(0001) surface of β-Si3N4 with NH2 and NH coverages of 6.0 and 6.0 nm⁻², Cr atom (in C5CrO5; bonded to 5 C, and to N of the surface) of the adsorbed product of the step Cr(CO)6 → Cr(CO)5* + CO, 0.67 nm⁻² coverage | PBEsol ΔSCF on r2SCAN+rVV10 geometries (remark: not checked against measurements; the product may have lower forms; less sure for a transition metal in a compound) | Cr 2p3/2 binding energy shift relative to Cr bonded to 6 C in gas-phase Cr(CO)6: -2.69 eV
reactant complex of the gas-phase reaction Si(CH3)2(N(CH3)2)2 + Si(OH)3(Si(OH)3) → Si(CH3)2(N(CH3)2)(Si(OH)3) + Si(OH)3(N(CH3)2), singlet; second reactant: a molecular model of an oxygen vacancy, which is an Si-Si bond; surface modeled: silica | ωB97X-D3(BJ) | Si-N internuclear distance for the bond formed in going from reactants to products: 3.96 Å | MBO(Si–N) for the bond formed during the reaction: 0.00
unpassivated clean InSb(110) surface, reaction AsH3(g) → AsH2* + H* (dissociative adsorption; AsH2 goes to the In atom and H to the Sb atom) at two bonded surface atoms (bare In and bare Sb), 1.80 nm² surface cell | rev-vdW-DF2//r2SCAN+rVV10 (remark: r2SCAN+rVV10 missed its lab check on barriers) | activation barrier relative to the adsorbed state: 1.09 eV | saddle-point energy relative to the separated reactants: 0.66 eV | backward reaction barrier: 0.75 eV
Si(100)-(2×1):Cl with one Cl on each dimer atom, etch step (*Si)2SnCl2 + Cl(g) → (*Si)SnCl3 + *Si• (Cl• breaking the Sn-Si back bond, from the Sn side; once the site has reacted with 1 Cl2; Sn in place of the reacting Si atom), 1.18 nm² surface cell | rev-vdW-DF2//r2SCAN+rVV10 (remark: r2SCAN+rVV10 missed its lab check on barriers; a structure isn't fully relaxed; includes the strain of a crowded layer; its electronic state is in doubt; semilocal DFT tends to lower or remove radicals' barriers; without the halogen atom's spin-orbit coupling) | transition-state energy vs. reactants at infinite separation: -0.54 eV